According to BEEF-vdW, NbSnPtTe6 (niobium tin platinum telluride) [R3] has a density of states within about 0.2 eV of the Fermi energy of 0.499 states/eV per atom.

At the DFT-PBEsol level, intermetallic TaW6Co [P4/mmm] shows a density of states within about 0.2 eV of the Fermi energy of 0.698 states/eV per atom, a spin polarisation near the Fermi level of -17.46 %, a modulus of rigidity (Hill average) of 115.3 GPa, a VRH-averaged elastic modulus E of 305.5 GPa, an elastic stiffness constant C11 of 455.7 GPa and an elastic stiffness constant C12 of 193.9 GPa.

At the DFT-r2SCAN level, intermetallic MoCr4Mg [F-43m] shows a density of states within about 0.2 eV of the Fermi energy of 0.418 states/eV per atom, a modulus of rigidity (Hill average) of 94.85 GPa, a VRH-averaged elastic modulus E of 247.7 GPa, an elastic stiffness constant C11 of 320.0 GPa, an elastic stiffness constant C12 of 159.2 GPa and an elastic stiffness constant C44 of 105.9 GPa.

At the optB88-vdW level, intermetallic PtCu3 [Pmm2] (uniaxially strained by -3% along [010]) shows a density of states within about 0.2 eV of the Fermi energy of 0.308 states/eV per atom and an average Fermi velocity of 6.545 10⁵ m/s.